Computed values

With r2SCAN, we obtain for ordered Ge0.625Si0.375 (Amm2) a softest optical mode frequency at q = 0 (negative if unstable) of 72.70 1/cm.
Calculations on GaY2Sc3N6 (P3m1) with HISS yield a calculated electronic band gap of 2.8 eV.
With PBEsol, we obtain for Ge4P5N3 (R3) a density of states N(E) averaged over approximately EF ± 0.4 eV of 0.211 states/eV per atom and a highest zone-center phonon frequency of the computed cell of 706.9 1/cm.
With SCAN0, we obtain for tetragonal lanthanum orthovanadate (I4_1/amd) (+2% uniaxial strain along [001]) a calculated minimum direct band gap of 5.559 eV.
With PBEsol+DMFT, we obtain for ordered Ta0.5Nb0.5Mo (P4/mmm) a largest lasting magnetic moment of any d shell in the paramagnetic regime of 0.055 Bohr magnetons, a max. d-shell μ_inst of 1.742 Bohr magnetons and a quasiparticle mass renormalisation of 1.078.
With PBEsol, we obtain for ZnS (P3m1) (-1.5% biaxial strain in the (10-10) plane, other dimensions held) a strain-induced change in total energy of 5.121 meV per atom and a mean biaxial stress (tension positive) of -2.937 GPa.
Calculations on InAuSb (P3m1) with OFR2 (remark: doubtful: it relaxed to a cell whose proportions differ from the given one's by over 8%) yield a density of states N(E) averaged over approximately EF ± 0.2 eV of 0.525 states/eV per atom and an average vF of 9.894 10⁵ m/s.
Calculations on Sb2Se2Te (R3m) (-3% uniaxial strain along [0001]) with HSE06+D3(BJ) yield a calculated minimum direct band gap of 0.323 eV, a strain-induced change in total energy of 3.650 meV per atom and a uniaxial stress (tension positive) of -1.479 GPa.